We ran DFT (r2SCAN) on Mg2BiO4 (space group C2/m, #12) and found that its quadrupole coupling size (Mg) is 6.19 MHz and its highest NQR line (Mg) is 1.81 MHz.

When delafossite copper tantalum nitride (space group R-3m, #166) is calculated with DFT (r2SCAN), the bulk over shear modulus is 3.28, the longitudinal sound speed is 5.81 km/s, the transverse sound speed is 2.71 km/s, the mean sound speed is 3.05 km/s, the Debye temperature is 393 K and the minimum lattice thermal conductivity is 1.2 W/(m K).

When CoZnCa3O6 (space group C2/c, #15) is calculated with r2SCAN+U, the largest spin moment within a sphere is 0.96 μB, the mean spin splitting in the top 1 eV of filled states is 0.020 eV, the mean spin splitting in the bottom 1 eV of empty states is 0.013 eV and the best other order less best altermagnet is 0.1 meV per magnetic atom.

When Hf3ZrCN3 (space group Pm-3m) is calculated with DFT (r2SCAN), the volume is 12 Å³ per atom.